Computed values

a WZ gallium arsenide(11-20) slab (film thickness 6.0 Å) was studied in WC, where its computed lowest direct band-gap energy E$_{dir}$ equals 1.351 eV. In the lab, bulk GaAs (sphalerite, F-43m) shows a band gap of 1.43 eV (at Γ).
Lu2AgTl in Fm-3m was studied in DFT-PBEsol, where its DOS within ~0.4 eV of E$_F$ equals 0.699 states/eV per atom.